anticotunnite lithium sulfide, -0.5% equibiaxial strain in (100)
functional: DFT-HSE06
calculated smallest direct gap: 5.165 eV

ordered PbS$_{0.25}$Se$_{0.5}$Te$_{0.25}$ in P2/m, #10
functional: DFT-r2SCAN
lowest optical phonon at the zone centre (negative if imaginary): -48.99 cm⁻¹

Ca2Rh3As in R-3m
functional: PBEsol+DMFT
largest lasting moment of a d shell in the paramagnet: 0.044 μB
largest instantaneous moment of a d shell: 1.089 μB
mass enhancement of the quasiparticles: 1.117

BaV$_2$O$_6$ (barium metavanadate) in C2/m, #12
functional: DFT-HSE06
calculated smallest direct gap: 4.443 eV